Calculated properties

Calculations on monoclinic Co2Cu [P2/m] with GGA-PBEsol yield a net magnetization of 1.08 μB/atom. With r²SCAN, we obtain for monoclinic Mo3S2Te6W [Pm] an average electron effective mass of 0.62 m0. With GGA-PBEsol, we obtain for an O substitutional on N (ON) (site 1 of 4) in rhombohedral Hf4N7Ti3 [R-3m] (14.3% O) an electronic DOS in a window of about ±0.4 eV centered on the Fermi energy of 0.382 states/eV per atom. With GGA-PBE, we obtain for tetragonal Cd2MgSe4Zn [I-4] an enthalpy of formation of -0.79 eV per atom.